First-principles data

Within r2SCAN+rVV10, a top Sn atom (originally bonded to 6 F) carrying 4 tfac (the surface has 4 F fewer; tfac = trifluoroacetylacetonate) on (001) surface of SnF₄ (lateral cell area of 1.65 nm²) (remark: a state is an ion pair, not a neutral adsorbed molecule; a state may be metastable) is found to have a Bader charge of the Sn atom of 2.69 e, a total Bader charge of the ligands of -2.26 e, an outward displacement of the Sn atom of 4.51 Å and a number of the Sn atom's remaining bonds to the surface of 0.